Calculated properties

Within TPSS, PdAg2Cu3Sn2 (Pm, no. 6) (-1.6% uniaxial strain along [100]) is found to have an electronic density of states near the Fermi level (within about 0.2 eV) of 0.319 states/eV per atom.